Calculated properties

| Formula | Space group | Case | Theory | Remark | Result |
|---|---|---|---|---|---|
| 4H-SiC | P6_3mc | Ti–P complex (Ti_Si–P_C), charge-state-specific ground-state geometry | HSE | not checked against measurements | transition level above the valence band top at a hydrostatic volume change of -1.5% (+1/0) 2.408 eV; transition level above the valence band top at a hydrostatic volume change of +1.5% (+1/0) 2.336 eV; transition level above the valence band top at -2% biaxial strain in the (001) plane (+1/0) 2.325 eV; transition level above the valence band top at +2% biaxial strain in the (001) plane (+1/0) 2.226 eV; transition level above the valence band top at -1% strain under uniaxial stress along [100] in the most favourable orientation (+1/0) 2.301 eV; transition level above the valence band top at +1% strain under uniaxial stress along [100] in the most favourable orientation (+1/0) 2.315 eV |
| N_O accompanied by added F near the interface of an a-SiO2 layer on a-InGaZnO4 (model #2) | - | 1.5 Å from interface 1 on the amorphous InGaZnO4 side | r²SCAN | one site in one model; shallow levels aren't counted; the defect moves or rebonds away from this site; includes a wider rearrangement of the stack; a more oxidized form may be more stable; its depth differs with its charge | stable charge with the Fermi level at the VBM of amorphous InGaZnO4 4 e; stable charge with the Fermi level at the CBM of amorphous InGaZnO4 -1 e |
| amorphous indium gallium zinc oxide with an atomic ratio of In:Ga:Zn = 2:1:3 | - | O atom (bonded to 1 In, 1 Ga and 2 Zn; 2.98 Å from the defect) at an O vacancy (charge +2; the missing O was bonded to 3 In and 1 Zn; nearest metals In at 2.2 Å, Zn at 2.4 Å, In at 2.4 Å, In at 2.5 Å and Zn at 2.8 Å) | LAK on r2SCAN geometries | such values missed their lab check; a learned potential made the glass | quadrupole coupling C_Q of ¹⁷O -2.27 MHz |
| amorphous In2O3 | - | O atom (bonded to 3 In; 3.27 Å from the defect) at interstitial H (charge -1; as a hydroxyl; nearest metals In at 2.6 Å, In at 2.7 Å, In at 2.8 Å, In at 3.5 Å and In at 3.6 Å) | r²SCAN | such values missed their lab check; a learned potential made the glass; the structure isn't a minimum in HSE06; it may ionize in a larger cell; metals trap two of the electrons, and in HSE06 such forms are almost never as stable as charge +1; includes a lasting rearrangement of the glass | quadrupole coupling C_Q of ¹⁷O 4.36 MHz; field-gradient asymmetry η 0.19 |
| θ-Al2O3 | - | N on the O site, O site surrounded by 3 Al atoms averaging 1.83 Å away, m_tot(q = +3) = 0 μB, m_tot(q = +2) = 1 μB | r²SCAN | it has rearranged away from the named sites; the same atoms are lower as another defect; one charge would lose its carrier to a band; this method missed its lab check | transition level above valence band (+3/+2) -0.61 eV; transition level below conduction band (+3/+2) 6.18 eV |
| reaction Al(C2H5)(dmap)* → Al(dmap)* + C2H5* on Al-terminated NiAl(100) | - | dmap: 1-dimethylamino-2-propoxide | harmonic transition-state theory on rev-vdW-DF2 | this method missed its lab check on barriers; the barrier may be far too high, as the path may not begin at the reactant's lowest pose; no saddle, as the path falls straight to the products | log10 of the forward rate constant in s⁻¹ (200 °C) 9.6; log10 of the forward rate constant in s⁻¹ (300 °C) 10.1; log10 of the forward rate constant in s⁻¹ (400 °C) 10.4; log10 of the backward rate constant in s⁻¹ (300 °C, per site at unit coverages) 6.9 |
| reaction Al(hfac)(CH3)2* → Al(hfac)(CH3)* + CH3* on Rh(111) | - | hfac: hexafluoroacetylacetonate | RPBE//rev-vdW-DF2 | a bond is so stretched that an adsorbate may be little more than its pieces; the reactant is unbound in this method, so this means little | activation barrier from the adsorbed reactant 0.06 eV |
| Ti2CN | I4_1/amd | vacancy-mediated migration of Hf, alloy with ordered site occupancy, diffusing atom at a Ti lattice site, forming a pair with a missing Ti atom | r²SCAN | - | Bader charge of Hf (at the transition state) 2.11 e; magnetic moment of Hf (at the transition state) 0 μB; relaxation volume (at the transition state) 9.9 Å³; shortest Hf-N distance (at the transition state) 2.16 Å; shortest Hf-C distance (at the transition state) 2.17 Å |
| clean (0001) surface of cobalt | - | Cl atom (in Cl4Ta; bonded to Ta, and to 2 Co of the surface; one of 2 alike) of the adsorbed product of the step TaCl5 → TaCl4* + Cl*, areal coverage of 1.19 per square nanometer | r2SCAN+rVV10 | the product may have lower forms | bond length Cl-Ta 2.40 Å; shortest bond length Cl-Co (to the surface) 2.61 Å; longest bond length Cl-Co (to the surface) 2.66 Å; height above the adsorbate-free surface's top heavy atom 2.4 Å |
| Cu(acac)2 adsorbed on Al/Cu-terminated θ-CuAl2(101) | - | acac: acetylacetonate | detailed balance with unit sticking on rev-vdW-DF2 | this method missed its lab check on binding energies; some starts fell apart, so it may be short-lived | log10 of the desorption rate constant in s⁻¹ (200 °C) -28.4; log10 of the desorption rate constant in s⁻¹ (300 °C) -20.2; log10 of the desorption rate constant in s⁻¹ (400 °C) -14.4 |
| adsorbed cobalt cluster of 3 atoms on clean InP(110) | - | lowest-energy motif found, surface reactions not excluded | r2SCAN+rVV10 | this method missed its lab check; an atom lies within the surface; may include a change of the surface itself; it reacts with the surface, and a lower structure may well be missing | binding energy per atom against isolated adatoms (positive if bound) 0.45 eV |
| alpha-quartz SiO2 | P3_221 | O–P complex (O_i–P_Si), total magnetic moment 0 μB for q = +1 and 1 μB for q = 0, metastable configuration at q = 0 | DD-r2SCAN | - | mass-weighted displacement ΔQ between the charge states (+1/0) 6.10 amu^½ Å; largest displacement of an atom between the charge states (+1/0) 0.78 Å |
| molybdenum silicide MoSi2 | I4/mmm | (001) cleavage through a layer of interstitial O, C11b structure, 2.44 O per nm² or 1 per 4 primitive cells of the plane, charge-neutral cell, cleaved between atomic planes 1.33 Å apart, Si-terminated on both sides | r²SCAN | - | traction (at a rigid opening of 2.2 Å) 3.89 GPa |
| HfSiO4 | I4_1/amd | Fe interstitial, chemical potentials referenced to the elemental phases | r2SCAN with HSE06 band edges | a lower state may be missing; not checked against measurements | formation energy with Fermi level in mid gap 3.91 eV; most stable charge with Fermi level in mid gap 1 e |
| amorphous Ta2O5 with 4.7 OH per nm² | - | C atom (in C9H24N3Zr; bonded to 3 H and N; one of 3 alike) of the adsorbed product of the step O-H* + Zr(NEtMe)4 → O-Zr(NEtMe)3* + HNEtMe, coverage 0.79 per nm² | r2SCAN on r2SCAN+rVV10 geometries | one small patch, and a learned potential made the glass; the surface is metastable, as it has a lower form; the product may have lower forms | Bader charge of C (ground state) 0.33 e; Bader charge of C (with the core hole, counting its charge) -0.76 e; adsorbate's gain of Bader electrons with the core hole (which overstates the charge transfer) 0.09; range of the initial-state C 1s shifts over the like atoms (highest less lowest) 0.29 eV |
| the reaction W(CH3)6* → W(CH2)(CH3)5* + H* on Si-terminated tetragonal WSi2(112) precovered with 6.4 Cl per nm² | - | 1.24 nm² cell | RPBE//rev-vdW-DF2 | the surface itself rearranges; an adsorbed state may be short-lived; only a state on top of the layer, and a chemisorbed one may have been missed; the layer has a lower arrangement that the search missed; the layer rearranges into a higher form than its reference, and a lower one may exist; may include a further rebuilding of the surface; only an estimate, as no saddle converged; the reactant is unbound in this method, so this means little | activation barrier from the adsorbed reactant 2.26 eV |